DFT results

Sr$_{4}$Sb$_{3}$AsH$_{4}$ in Cm, No. 8
functional: HSE06
atomic volume: 25.4 Å³/atom

cesium lithium selenide CsLiSe in P4/nmm, No. 129
functional: PET-OMAD-S+D3(BJ) (machine-learned potential)
atomic volume: 25.9 Å³/atom

lithium tantalum oxide Li$_{7}$TaO$_{6}$ in R3, No. 146, -1.5% (11-20) biaxial strain
functional: PBEsol
atomic volume: 9.0 Å³/atom

CsTlI2 in R3m
functional: PET-MAD-S 1.6 (machine-learned potential)
atomic volume: 50.2 Å³/atom